First-principles data

## ZrW3O8 in P1
r2SCAN meta-GGA results
remark: doubtful: the cell and its end members may not have kept one structure
mixing enthalpy with respect to P21/c ZrO2 and P21/c WO2: 78.60 meV/atom